Simulation summary

Task: estimate the RPBE result for Co3CuGa4(110) in #229.
Answer: CO adsorption energy (RPBE) -1.34 eV

Q: What does r²SCAN give for B4Mg5N8Rb2 in #15?
A: The shear modulus of elasticity is 15 GPa and the elastic modulus (E) is 42 GPa.

Q: What does LDA give for the (311) surface of Sc6WN8 in Fm-3m?
A: The surface energy is 2.25 J m⁻².

Task: estimate the HSE result for BeMoO4 in #82.
Answer: calculated E_gap 5.55 eV

Task: estimate the GGA-PBEsol result for CrB-type BTa.
Answer: shear modulus of elasticity 227 GPa and elastic modulus (E) 545 GPa

Task: estimate the r2SCAN+rVV10 result for AgTe3 in Im-3m.
Answer: shear modulus of elasticity 24 GPa and elastic modulus (E) 64 GPa

Task: estimate the r²SCAN result for GaN2Ta in #194.
Answer: density 11.57 g/cm3, formation energy with respect to competing phases 303 meV/atom and cohesive energy 5.76 eV atom⁻¹

Q: What does r²SCAN give for As48InLa3MgRh6Ru9 in #148?
A: The formation energy is -0.54 eV atom⁻¹.